Simulation summary

trigonal Mg₃Y₃IrAgCu in P3, neutral Ag-on-Mg antisite defect, 27-atom simulation cell, with respect to the elemental phases | r2SCAN+SOC (remark: doubtful: it includes the strain energy of another functional's geometry) | formation enthalpy 0.01 eV
orthorhombic Y₃Pt₂Si₃ in Cmcm, As atom occupying a Si lattice site (9-fold site), site fraction 1/18 | hybrid DFT (HSE06) | electronic density of states near the Fermi level (within about 0.4 eV) 0.250 states/eV per atom